Calculated properties

Pt₃Y₈AsTe₄ (#166)
functional: r2SCAN+rVV10
unscreened free-carrier plasma energy ħω_p: 2.19 eV
lowest principal unscreened plasma frequency: 1.90 eV
lowest plasmon excitation energy: 14.54 eV
solar absorptance of an opaque sample: 60 %
T_vis of a 10 nm film: 56 %
width of the photon-energy range with hyperbolic dispersion: 0.00 eV